DFT results

wurtzite GaN with Sc on 20.8% of the cation sites, stress-free, one quasi-random Ga38Sc10N48 cell by PBEsol (remark: the same calculation in r2SCAN+rVV10 missed its lab check) -> optical permittivity perpendicular to c 6.11, optical permittivity along c 6.28
wurtzite AlN with Si on 6.25% of the cation sites and compensating vacancies on 2.08% of the cation sites, (0001) film at -2% biaxial strain, one quasi-random Al44Si3N48 cell by r2SCAN+rVV10 (remark: this method missed its lab check) -> optical permittivity perpendicular to c 4.16, optical permittivity along c 4.40
Ca-Si co-doped wurtzite AlN with 16.7% Ca and 16.7% Si on the cation sites, (0001) film at +2% biaxial strain, one quasi-random Al32Ca8Si8N48 cell by LDA (remark: the same calculation in r2SCAN+rVV10 missed its lab check) -> optical permittivity perpendicular to c 4.87, optical permittivity along c 4.96
Mg-Hf co-doped wurtzite GaN with 16.7% Mg and 16.7% Hf on the cation sites, (0001) film at -2% biaxial strain, one quasi-random Ga32Mg8Hf8N48 cell by r²SCAN (remark: the same calculation in r2SCAN+rVV10 missed its lab check) -> optical permittivity perpendicular to c 5.49, optical permittivity along c 5.73
Ca-Si co-doped wurtzite GaN with 8.33% Ca and 8.33% Si on the cation sites, (0001) film at -2% biaxial strain, one quasi-random Ga40Ca4Si4N48 cell by LDA (remark: the same calculation in r2SCAN+rVV10 missed its lab check) -> optical permittivity perpendicular to c 5.57, optical permittivity along c 5.89
AlN in the B4 (wurtzite) structure, stress-free by HSE06 (remark: the same calculation in r2SCAN+rVV10 missed its lab check) -> optical permittivity perpendicular to c 4.13, optical permittivity along c 4.31
wurtzite GaN with La on 8.33% of the cation sites, stress-free, one quasi-random Ga44La4N48 cell by PBEsol (remark: the same calculation in r2SCAN+rVV10 missed its lab check) -> optical permittivity perpendicular to c 6.36, optical permittivity along c 6.51
Sr-Ge co-doped wurtzite AlN with 4.17% Sr and 4.17% Ge on the cation sites, stress-free, one quasi-random Al44Sr2Ge2N48 cell by HSE06 (remark: the same calculation in r2SCAN+rVV10 missed its lab check) -> optical permittivity perpendicular to c 4.27, optical permittivity along c 4.42
w-GaN with 12.5% Ti and 4.17% compensating vacancies on the cation sublattice, stress-free, one quasi-random Ga40Ti6N48 cell by LDA (remark: the same calculation in r2SCAN+rVV10 missed its lab check) -> optical permittivity perpendicular to c 6.02, optical permittivity along c 6.19
In-doped wurtzite AlN with In on 16.7% of cation sites, stress-free, one quasi-random Al40In8N48 cell by PBEsol (remark: the same calculation in r2SCAN+rVV10 missed its lab check) -> optical permittivity perpendicular to c 4.99, optical permittivity along c 5.23
Lu-doped wurtzite Ga₀.₇₅Sc₀.₂₅N with Lu on 8.33% of cation sites, stress-free, one quasi-random Ga32Sc12Lu4N48 cell by r²SCAN (remark: the same calculation in r2SCAN+rVV10 missed its lab check) -> optical permittivity perpendicular to c 5.76, optical permittivity along c 5.91
wurtzite GaN with Li on 8.33% of the cation sites and Si on 16.7% of the cation sites, stress-free, one quasi-random Ga36Si8Li4N48 cell by r2SCAN+rVV10 (remark: this method missed its lab check) -> optical permittivity perpendicular to c 5.11, optical permittivity along c 5.26
wurtzite-type Al₀.₇₅Sc₀.₂₅N doped with beryllium on 2.08% of the cation sites and oxygen on 2.08% of the anion sites, stress-free, one quasi-random Al35Sc12BeN47O cell by HSE06 (remark: the same calculation in r2SCAN+rVV10 missed its lab check) -> optical permittivity perpendicular to c 4.55, optical permittivity along c 4.77
Be-Sn co-doped wurtzite AlN with 4.17% Be and 4.17% Sn on the cation sites, stress-free, one quasi-random Al44Be2Sn2N48 cell by r²SCAN (remark: the same calculation in r2SCAN+rVV10 missed its lab check) -> optical permittivity perpendicular to c 4.30, optical permittivity along c 4.51
wurtzite AlN with Sc on 27.1% of the cation sites, stress-free, one quasi-random Al35Sc13N48 cell by r²SCAN (remark: the same calculation in r2SCAN+rVV10 missed its lab check) -> optical permittivity perpendicular to c 4.82, optical permittivity along c 5.03
wurtzite AlN with Ca on 12.5% of the cation sites and Ti on 12.5% of the cation sites, stress-free, one quasi-random Al36Ca6Ti6N48 cell by PBEsol (remark: the same calculation in r2SCAN+rVV10 missed its lab check) -> optical permittivity perpendicular to c 5.40, optical permittivity along c 5.73